First-principles data

orthorhombic AuRb2Cs2Br3 (space group Cmmm)
functional: WC
remark: doubtful: it includes the strain energy of another functional's geometry
E_mix (ref. Cs4AuBr3 and Rb4AuBr3, both Cmmm): 5.584 meV atom⁻¹